Computed values

wurtzite GaN (space group P63mc), Fe on Ga's site next to interstitial H, charge 0, spin 2, about Cs symmetry, nucleus: Ga with 4 N at 1.92 to 1.96 Å, 3.25 Å from the atom with the most spin, mean of 2 alike by r2SCAN on HSE06 geometries (remark: the isotropic part lacks core polarization; in a test radical the isotropic part was over 25% off the all-electron value) => isotropic hyperfine parameter a(⁶⁹Ga) 18.5 MHz, b(⁶⁹Ga) (axial hf term, A∥ = a + 2b) 1.30 MHz